DFT results

At the r2SCAN+rVV10 level, ZnIn2SeS3 (space group P2/m, monoclinic) shows a net magnetic moment μ of 0.0 μB per atom.
According to r2SCAN+rVV10, NdDyTe2 (space group P6_3mc, hexagonal) (remark: 4f moments left out) has a net magnetic moment μ of 0.0 μB per atom.
According to r²SCAN, Ti4VSiSb2 (space group I4/mcm, tetragonal) has a net magnetic moment μ of 0.0 μB per atom.
At the r2SCAN+U level, SrMg24Zn4Ni3O32 (space group I4/mmm, tetragonal) (remark: the magnetic order is undecided) shows a net magnetic moment μ of 0.0 μB per atom.
According to r²SCAN, AgI (space group F-43m) has a net magnetic moment μ of 0.0 μB per atom.
At the r2SCANh level, Mg16ZrSn15O48 (space group R3) shows a net magnetic moment μ of 0.0 μB per atom.
According to r2SCAN+rVV10, Ca2Pd4Al3 (space group Cmce, orthorhombic) has a net magnetic moment μ of 0.0 μB per atom.
At the r²SCAN level, ZnGa10O16 (space group R3m, rhombohedral) shows a net magnetic moment μ of 0.0 μB per atom.